{"formula": "a shorted capacitor of polar (Pca21) Hf0.5Zr0.5O2 (111) between Ru(0001) electrodes", "case": "6 cation planes thick, ordered alloy, hcp Ru strained to fit the film, abrupt single-domain model, polarization counted from cubic fluorite, polarized from bottom to top, with one O vacancy just above cation plane 1 from the bottom (by its place in the cubic fluorite), on a site that is fourfold in the bulk, one per 45 Å², neutral cell", "xc": "RPBE on r2SCAN+rVV10 geometries", "remark": "not checked against measurements", "vacancy formation energy E_f (O2 reference at 0 K, no correction) [eV]": 4.04}